{"compound": "amorphous oxide with a metal composition of In:Ga:Zn = 1:3:6", "system": "O atom (bonded to 1 Ga and 3 Zn at 1.93 to 2.05 Å), defect-free, melt-quenched sample 3", "method": "HSE06 on r²SCAN geometries", "remark": "such values missed their lab check; a learned potential made the glass", "¹⁷O quadrupole coupling constant (C_Q) [MHz]": 2.68}
{"compound": "surface dissociation step C2H6(ad) → 2 CH3(ad) on NiAl(110), Al/Ni termination", "method": "harmonic transition-state theory on r²SCAN+rVV10//rev-vdW-DF2", "remark": "the same calculation in rev-vdW-DF2 missed its lab check on barriers; the surface itself rearranges", "log10 of the forward rate constant in s⁻¹ at 200 °C": -19.4, "log10 of the forward rate constant in s⁻¹ at 300 °C": -14.1, "log10 of the forward rate constant in s⁻¹ at 400 °C": -10.3, "base-10 logarithm of the per-site reverse rate constant in s⁻¹ at 300 °C and unit coverages": -7.0, "log10 of the reactive sticking coefficient at 300 °C": -26.3}
{"compound": "reaction SiCl* → Cl* + Si* on Si-terminated hexagonal MoSi2(10-11)", "method": "optB88-vdW//rev-vdW-DF2", "remark": "the same calculation in rev-vdW-DF2 missed its lab check", "Ea from the adsorbed reactant [eV]": 0.70}
{"compound": "gaseous WO", "system": "name: tungsten monoxide", "method": "PBE0-D3(BJ)//ωB97X-D3(BJ)", "remark": "not checked against measurements; a ground state's spin is unsure", "vertical ionisation energy (VIE) [eV]": 7.76, "adiabatic ionization energy [eV]": 7.74}
{"compound": "clean W(110) surface", "system": "tricarbonyl(trimethylenemethane)ruthenium adsorbed on a full inhibitor layer of trimethoxy(propyl)silane (bound by Si(nPr)(OMe)3 → SiC5H13O2* + CH2O* + ½ H2; 2.0 per nm²), in-plane cell area 1.48 nm²", "method": "r²SCAN+rVV10", "shortest distance from the molecule's C to an inhibitor's H [angstrom]": 2.58, "z(Ru, precursor) − z(top heavy atom, undisturbed layer) [angstrom]": 0.5, "adsorbate net charge from Bader analysis [e]": -0.01}
{"compound": "solution-phase reaction H2O + Ge(OH)2(GeH3)2 → GeH4 + Ge(OH)3(GeH3) (solvent: water)", "system": "undissociated solutes at 1 mol L⁻¹ in pure water, no explicit solvent molecules", "method": "PBE0-D3(BJ)/SMD//B3LYP-D4", "remark": "checked against only a few measurements", "free-energy change ΔG from reactants to products at 25 °C [kJ mol⁻¹]": -15.2}
{"compound": "gaseous MoCl4(OEt)⁻", "system": "triplet, anion of: tetrachloro(ethoxo)molybdenum", "method": "ωB97X-D3(BJ)", "maximum Hirshfeld net spin (α − β) at any one chlorine centre": 0.10, "Hirshfeld spin population of the ethoxide ligand": 0.06}
{"compound": "zinc telluride (ZnTe)", "space_group": "No. 216", "system": "(111) coherent twin boundary, rotation twin, 2% biaxial tensile strain in the plane, repeat distance 35 Å", "method": "HSE06 on r²SCAN geometries", "remark": "not checked against measurements", "theoretical Eg without the fault [eV]": 1.962}